First-principles data

LiY₂Ru (P4/mmm) by r2SCAN+rVV10 → net magnetic moment μ 0.00 μB/atom